DFT results

With r2SCAN meta-GGA, we obtain for Si7C (space group P-43m) a K_0 of 113 GPa.

Calculations on trigonal ZrMo2O8 (space group P-31c) with r2SCAN+rVV10 yield a K_0 of 35 GPa. When it is measured, the bulk modulus is 17 GPa (α).

With r2SCAN meta-GGA, we obtain for Tl2ZrSe3 (space group P21/m) a K_0 of 28 GPa.

Calculations on MgZnTe2 (space group I-42d) with r2SCAN+rVV10 yield a K_0 of 45 GPa.

With r2SCAN+rVV10, we obtain for Po2Te3 (space group P3m1) a K_0 of 25 GPa.

Calculations on KGeTaO5 (space group Pna21) with r2SCAN meta-GGA yield a K_0 of 70 GPa.

With r2SCAN meta-GGA, we obtain for HfTiSn2O6 (space group R3) a K_0 of 31 GPa.

Calculations on SnGe3B12 (space group Ima2) with r2SCAN meta-GGA yield a K_0 of 146 GPa.